Simulation summary

amorphous InGaZnO4 of low density (5.24 g/cm³), O atom (bonded to 2 Ga and 1 Zn at 1.82 to 2.00 Å), defect-free, quenched sample 6 / HSE06 on r2SCAN geometries (remark: such values missed their lab check; a learned potential made the glass; the sign means little, as η is near 1) / ¹⁷O C_Q 4.54 MHz
amorphous phase of In-Ga-Zn-O with 1:2:1 cation stoichiometry, O atom (bonded to 1 In and 2 Ga at 1.83 to 2.29 Å), defect-free, quenched sample 3 / HSE06 on r2SCAN geometries (remark: such values missed their lab check; a learned potential made the glass) / ¹⁷O C_Q 5.20 MHz
amorphous phase of In-Ga-Zn-O with 3:1:1 cation stoichiometry, O atom (bonded to 3 In and 1 Zn; 3.38 Å from the defect) at an O vacancy (charge +2; the missing O was bonded to 2 In and 2 Zn; nearest metals In at 2.2 Å, In at 2.3 Å, Zn at 2.4 Å, Zn at 2.8 Å and Zn at 3.0 Å) / HSE06 on r2SCAN geometries (remark: such values missed their lab check; a learned potential made the glass) / ¹⁷O C_Q -2.17 MHz
amorphous In2O3 (a-In2O3), O atom (bonded to 4 In at 2.11 to 2.37 Å) (the higher in coupling of 2 such), defect-free, quenched sample 1 / r2SCAN with semicore states (remark: such values missed their lab check; a learned potential made the glass) / ¹⁷O C_Q 1.57 MHz